Simulation summary

formula  space group  theory  formation enthalpy [eV per atom]
Hf3B2  P4/mbm  mBEEF  -0.44